| Crystal | Case | Functional | Remark | Result |
|---|---|---|---|---|
| Si–H cleavage reaction of SiF3-H with HF2⁻ in water | associative pathway, 3 additional explicit waters, etchant concentration 1 mol/L | r²SCAN-D4/SMD//B3LYP-D4 | this method missed its lab check; rough, as its top isn't a saddle | Gibbs energy barrier at 25 °C (largest rise from the reactants or any minimum reached first) 26.4 kJ/mol; log10 of the Eyring rate per bond in s⁻¹ (25 °C, 1 mol/L of etchant) 8.2 |
| aqueous cleavage of the Si-Si bond of SiF-Si across the dimer of a nine-atom cage cut from Si(100) and capped with H (a cluster model of silicon) by HF | associative pathway, 3 additional explicit waters, etchant concentration 1 mol/L | ωB97M-V/C-PCM//B3LYP-D4 | this method missed its lab check | Gibbs energy barrier at 25 °C (largest rise from the reactants or any minimum reached first) 84.1 kJ/mol; log10 of the Eyring rate per bond in s⁻¹ (25 °C, 1 mol/L of etchant) -1.9 |
| the aqueous oxidation of the Ge-Si bond of Ge(SiH3)2(OH)-SiH3 (a cluster model of SiGe) by HO2⁻ | 3 further explicit waters, etchant at 1 mol/L, an alternative to the lowest path found, multistep oxidation | LC-ωPBE-D3(BJ)/SMD//B3LYP-D4 | this method missed its lab check; ωB97M-V's barriers for Ge and SiGe are far above those from measured etch rates | Gibbs energy barrier at 25 °C (largest rise from the reactants or any minimum reached first) 64.3 kJ/mol |
| Ge–H bond scission by HF2⁻(aq) in the GeH(GeH3)2-H cluster model of germanium | microsolvated by 4 additional H2O, c(etchant) = 1 mol/L, direct path without an adduct | LC-ωPBE-D3(BJ)/SMD//B3LYP-D4 | this method missed its lab check; ωB97M-V's barriers for Ge and SiGe are far above those from measured etch rates | Gibbs energy barrier at 25 °C (largest rise from the reactants or any minimum reached first) 137.3 kJ/mol; log10 of the Eyring rate per bond in s⁻¹ (25 °C, 1 mol/L of etchant) -11.3 |
| the aqueous cleavage of the Zn-O bond of Zn(OH)(H2O)2-OZn(OH)(H2O)2 (a cluster model of an oxide of In, Ga, Zn or Sn, such as IGZO or ITO) by NH3 | 3 further explicit waters, etchant at 1 mol/L, a path on which the metal first binds the new group | r²SCAN-D4/SMD//B3LYP-D4 | this method missed its lab check; the metal has fewer neighbors than in many solids, so may react far more easily than its film; the metal may hold too few waters; ωB97M-V's barriers on metals are below measured ones; forms with a further bridge, which can be much lower, were left out | Gibbs energy barrier at 25 °C (largest rise from the reactants or any minimum reached first) 35.7 kJ/mol; log10 of the Eyring rate per bond in s⁻¹ (25 °C, 1 mol/L of etchant) 6.5 |
| aqueous cleavage of the Ga-O bond of Ga(OH)2(H2O)-OSn(OH)3 (a cluster model of an oxide of In, Ga, Zn or Sn, such as IGZO or ITO) by acid hydrolysis with H3O⁺ | reactants plus 3 explicit H2O, etchant conc. 1 M, hydrolysis route | ωB97M-V/C-PCM//B3LYP-D4 | this method missed its lab check; the metal has fewer neighbors than in many solids, so may react far more easily than its film; the metal may hold too few waters; ωB97M-V's barriers on metals are below measured ones; forms with a further bridge, which can be much lower, were left out | Gibbs energy barrier at 25 °C (largest rise from the reactants or any minimum reached first) 64.2 kJ/mol; log10 of the Eyring rate per bond in s⁻¹ (25 °C, 1 mol/L of etchant) 1.5 |
| aqueous cleavage of the Si-N bond of SiF3-N(SiH3)2 (a cluster model of silicon nitride) by NH2OH (by its O) | associative pathway, 3 additional explicit waters, etchant concentration 1 mol/L | PBE0-D3(BJ)/SMD//B3LYP-D4 | this method missed its lab check; ωB97M-V's Si-N barriers are far below those from measured etch rates | Gibbs energy barrier at 25 °C (largest rise from the reactants or any minimum reached first) 62.0 kJ/mol; log10 of the Eyring rate per bond in s⁻¹ (25 °C, 1 mol/L of etchant) 1.9 |
| aqueous scission of the gallium–oxygen bond in Ga(OH)F(H2O)-OGa(OH)2(H2O) (a molecular model for Ga2O3) by HF in the presence of H3O⁺ | extra explicit H2O: 3, etchant: 1 M and pre-associated, path: alternative to the lowest found, first step: metal binds the incoming group | PBE0-D3(BJ)/SMD//B3LYP-D4 | this method missed its lab check; the metal has fewer neighbors than in many solids, so may react far more easily than its film; the metal may hold too few waters; ωB97M-V's barriers on metals are below measured ones; forms with a further bridge, which can be much lower, were left out | Gibbs energy barrier at 25 °C (largest rise from the reactants or any minimum reached first) 45.2 kJ/mol |